First-principles data

## ordered InAlSb0.5As2.5 (R3m, rhombohedral)
r2SCAN meta-GGA results
D(E) averaged from about 0.2 eV below to about 0.2 eV above EF: 0.198 states/eV per atom

## zinc-blende Sn0.5Ge0.5
DFT-LDA results
remark: doubtful
D(E) averaged from about 0.2 eV below to about 0.2 eV above EF: 0.036 states/eV per atom

## ordered Zr0.5Ti0.5N (R-3m, rhombohedral)
r2SCAN+rVV10 results
D(E) averaged from about 0.2 eV below to about 0.2 eV above EF: 0.379 states/eV per atom
mean magnitude of the group velocity on the Fermi surface: 6.960 10⁵ m/s

## Cu4PdNiSn2 (Pmm2, orthorhombic), under biaxial strain of -1% in the (001) plane
r2SCAN meta-GGA results
D(E) averaged from about 0.2 eV below to about 0.2 eV above EF: 0.367 states/eV per atom
strain energy Es: 1.820 meV per atom
average of the two in-plane principal stresses (tension taken as positive): -2.041 GPa

## MoS2, 2D form
r2SCAN meta-GGA results
D(E) averaged from about 0.2 eV below to about 0.2 eV above EF: 0.401 states/eV per atom

## WC-type HfS (P-6m2)
GGA-PBEsol results
D(E) averaged from about 0.2 eV below to about 0.2 eV above EF: 0.075 states/eV per atom

## 1T-NbSe2, under biaxial strain of -1.5% in the (0001) plane
DFT-LDA results
D(E) averaged from about 0.2 eV below to about 0.2 eV above EF: 0.503 states/eV per atom
mean magnitude of the group velocity on the Fermi surface: 5.673 10⁵ m/s
strain energy Es: 5.240 meV per atom
average of the two in-plane principal stresses (tension taken as positive): -2.886 GPa

## Ba2Ag2CSe (P-6m2, hexagonal)
GGA-PBE results
remark: doubtful
D(E) averaged from about 0.2 eV below to about 0.2 eV above EF: 0.086 states/eV per atom

## zinc-blende MoN
GGA-PBE results
D(E) averaged from about 0.2 eV below to about 0.2 eV above EF: 1.015 states/eV per atom
mean magnitude of the group velocity on the Fermi surface: 3.960 10⁵ m/s

## Ag5CuIn2 (Pmm2), +5.4% shear strain between [100] and [001]
GGA-PBE results
D(E) averaged from about 0.2 eV below to about 0.2 eV above EF: 0.338 states/eV per atom
strain energy Es: 4.110 meV per atom
τ: 1.239 GPa

## TiNb2MoN4 (P3m1), -1% biaxial strain in the (11-20) plane
GGA-PBE results
D(E) averaged from about 0.2 eV below to about 0.2 eV above EF: 0.404 states/eV per atom
strain energy Es: 4.449 meV per atom
average of the two in-plane principal stresses (tension taken as positive): -6.654 GPa

## TiP (P63/mmc, hexagonal)
GGA-PBE results
D(E) averaged from about 0.2 eV below to about 0.2 eV above EF: 0.385 states/eV per atom